First-principles data

According to r²SCAN, Mg2 S3 Sr1 in P$\bar{3}$m1 has a hole eff. mass (directional harmonic avg.) of 0.517 m₀.
According to GGA-PBEsol, HfRuFeAl in F-43m has a magnetization M of 0.2 μ_B/atom.